Calculated properties

When an Au-on-Cu substitution (Au_{Cu}) (next to 8 Al, 5 Cu and 1 Ir) in Al6Cu5Ir (Pmmm, orthorhombic) (substitution level 1/10) is calculated with r²SCAN+rVV10 (remark: doubtful: it includes the strain energy of another functional's geometry), the substitution energy is 0.07 eV.
We ran r²SCANh on a S-on-Te substitution (S_{Te}) (next to 3 Sb) in GST-124 (GeSb2Te4) (R3m, rhombohedral) (substitution level 1/16) and found that its calculated maximum gap around the Fermi energy is 0.533 eV and its calculated electronic gap between occupied and empty levels is 0.533 eV.
When a CoGeNiSi(010) slab (Pmn21, orthorhombic) (16.0-Å-thick slab) is calculated with PW91, the D(E) averaged from about 0.2 eV below to about 0.2 eV above E_F is 0.637 states/eV per atom.
We ran PBEsol on an AlCoCuTi(110) slab (P4mm, tetragonal) (7.9-Å-thick slab) and found that its WF is 4.30 eV.
When a neutral H interstitial in HfVN2 (P-6m2) (32-atom cell, from the pure elements) is calculated with r2SCAN, the formation enthalpy is 0.44 eV.
When MgCdTeS (Cm) is calculated with PBE, the average volume per atom is 29.5 Å³/atom.
When a (001) film of ZrC (about 12 Å thick, with Ti for the outermost Zr) is calculated with PBE, the avg. NN distance r_NN is 2.204 angstrom, the vertical distance between the top and bottom atoms is 9.204 angstrom and the shortest interatomic distance between a substituted site and the remainder of the film is 2.074 angstrom.
We ran PBEsol on an alpha-gallium sesquioxide(0001) slab (9.0-Å-thick slab) and found that its ionization energy is 6.94 eV.